First-principles data

## wurtzite-type ZnO with magnesium substituted on 16.7% of the cation sites, (0001) film at -3% biaxial strain, one quasi-random Zn40Mg8O48 cell
r2SCAN+rVV10 results
calculated density: 5.451 g/cc
effective frequency of polar phonons polarised perpendicular to c: 437 cm^-1
effective polar phonon frequency along the c axis: 441 cm^-1

## solid Sn(C5H4NSe)2(Me)2 (C5H4NSe has SMILES [Se-]c1ccccn1), molecular crystal, space group Pna21, 8 formula units per primitive cell
rev-vdW-DF2 results
calculated density: 2.099 g/cc
minimum lattice parameter, min(a, b, c): 9.364 Å
intermediate lattice parameter: 10.943 Å
longest lattice parameter: 28.584 Å

## polar orthorhombic (Pca21) ZrO2 with Ca on 3.12% of the cation sites and compensating vacancies on 1.56% of the O sites, stress-free, one quasi-random Zr31CaO63 cell
r2SCAN+rVV10 results
calculated density: 5.904 g/cc
effective polar vibrational mode frequency: 302 cm^-1

## tetragonal (P42/nmc) ZrO2 with Ce on 25% of the cation sites, stress-free, one quasi-random Zr24Ce8O64 cell
r2SCAN+rVV10 results
calculated density: 6.387 g/cc
effective polar vibrational mode frequency: 218 cm^-1

## ZrO2:Sr (3.12 cat%) in the monoclinic P21/c phase with compensating V_O on 1.56% of sites, clamped to the polar phase's (001) plane at +3% biaxial strain, in its own lowest orientation, one quasi-random Zr31SrO63 cell
r2SCAN+rVV10 results
calculated density: 5.672 g/cc
effective polar vibrational mode frequency: 334 cm^-1

## solid Fe(tmeda)(hfac)2, molecular crystal, space group P21/c, 4 formula units per primitive cell
rev-vdW-DF2 results
calculated density: 1.771 g/cc
unit cell dimension along the unique axis: 10.335 Å

## wurtzite Al0.67Sc0.33N:Ti with 6.25% cation-site substitution and 2.08% of cation sites vacant for charge compensation, stress-free, one quasi-random Al28Sc16Ti3N48 cell
r2SCAN+rVV10 results
calculated density: 3.445 g/cc
effective frequency of polar phonons polarised perpendicular to c: 606 cm^-1
effective polar phonon frequency along the c axis: 412 cm^-1

## BBr3 in solid form, molecular crystal, space group P63/m, 2 formula units per primitive cell
rev-vdW-DF2 results
calculated density: 3.447 g/cc
lattice constant a: 6.419 Å
lattice constant c: 6.765 Å

## solid Al2(C7H10NO)2(Me)4 (C7H10NO has SMILES [O-]N=C1CC2CCC1C2), molecular crystal, space group C2/c, 2 formula units per primitive cell
rev-vdW-DF2 results
calculated density: 1.220 g/cc
unit cell dimension along the unique axis: 8.191 Å

## wurtzite-structure AlN containing 33.3 at.% calcium and 16.7 at.% tantalum relative to total cations, stress-free, one quasi-random Al24Ca16Ta8N48 cell
r2SCAN+rVV10 results
calculated density: 4.556 g/cc
effective frequency of polar phonons polarised perpendicular to c: 470 cm^-1
effective polar phonon frequency along the c axis: 450 cm^-1

## wurtzite Al0.75Sc0.25N with Y on 16.7% of the cation sites, (0001) film at -1% biaxial strain, one quasi-random Al28Sc12Y8N48 cell
r2SCAN+rVV10 results
calculated density: 3.793 g/cc
effective frequency of polar phonons polarised perpendicular to c: 569 cm^-1
effective polar phonon frequency along the c axis: 460 cm^-1

## Sc-substituted polar orthorhombic Hf0.5Zr0.5O2 with Sc on 12.5% of cation sites and 3.12% of the O sites vacant to compensate it, (111) film at -2% biaxial strain, one quasi-random Hf14Zr14Sc4O62 cell
r2SCAN+rVV10 results
remark: the polar phase is strongly distorted
calculated density: 7.825 g/cc
effective polar vibrational mode frequency: 255 cm^-1